Simulation summary

TiCoGe (P-62m), +0.75% biaxial strain in the (0001) plane; PBEsol; near-Fermi-level density of states (DOS, window half-width ≈ 0.2 eV) 0.936 states/eV per atom; maximum local spin moment 0.000 Bohr magnetons
Sn4SiGe3 (P3m1); LAK; near-Fermi-level density of states (DOS, window half-width ≈ 0.2 eV) 0.073 states/eV per atom
MnP-type PdGe (Pnma), +2% biaxial strain in the (010) plane, other dimensions held; PBEsol; near-Fermi-level density of states (DOS, window half-width ≈ 0.2 eV) 0.312 states/eV per atom; E_strain 11.09 meV/atom; avg. in-plane stress (+ = tension) 5.430 GPa
PdCoOSe (R3m); PBEsol+U; near-Fermi-level density of states (DOS, window half-width ≈ 0.2 eV) 0.438 states/eV per atom; Fermi velocity averaged over the Fermi surface 3.269 10⁵ m/s
CrFeTe2 (P-3m1); AM05; near-Fermi-level density of states (DOS, window half-width ≈ 0.2 eV) 0.496 states/eV per atom; Fermi velocity averaged over the Fermi surface 3.685 10⁵ m/s; spin polarization near the Fermi level 61.44 %; maximum local spin moment 2.882 Bohr magnetons
BiNiO3 (R3c); r2SCAN; near-Fermi-level density of states (DOS, window half-width ≈ 0.2 eV) 0.406 states/eV per atom
SnSiGe2 (P3m1), -2% (0001) biaxial strain; PBE; near-Fermi-level density of states (DOS, window half-width ≈ 0.2 eV) 0.104 states/eV per atom; E_strain 9.335 meV/atom; avg. in-plane stress (+ = tension) -2.831 GPa
SnMoS4 (Cm); PBE+D3(BJ); near-Fermi-level density of states (DOS, window half-width ≈ 0.2 eV) 0.335 states/eV per atom
Nb2Se3 (P2_1/m); SCAN; near-Fermi-level density of states (DOS, window half-width ≈ 0.2 eV) 0.445 states/eV per atom
HoOs2Ge2 (I4/mmm); PBEsol; near-Fermi-level density of states (DOS, window half-width ≈ 0.2 eV) 1.338 states/eV per atom; spin polarization near the Fermi level -52.13 %; maximum local spin moment 3.620 Bohr magnetons
SnOS (P4/nmm); LDA (VWN); near-Fermi-level density of states (DOS, window half-width ≈ 0.2 eV) 0.528 states/eV per atom
ZrSiCSn (P3m1); PBE; near-Fermi-level density of states (DOS, window half-width ≈ 0.2 eV) 0.541 states/eV per atom
BaY2MnO5 (Immm); r2SCAN; near-Fermi-level density of states (DOS, window half-width ≈ 0.2 eV) 0.162 states/eV per atom; spin polarization near the Fermi level 30.57 %; maximum local spin moment 4.269 Bohr magnetons
LiGaTe2 (R3m); rev-vdW-DF2 (remark: doubtful); near-Fermi-level density of states (DOS, window half-width ≈ 0.2 eV) 0.067 states/eV per atom
Ag2Cu3NiSn2 (Amm2), +1% (001) biaxial strain; PBE; near-Fermi-level density of states (DOS, window half-width ≈ 0.2 eV) 0.407 states/eV per atom
KLaHfBiO6 (F-43m); MS2; near-Fermi-level density of states (DOS, window half-width ≈ 0.2 eV) 0.211 states/eV per atom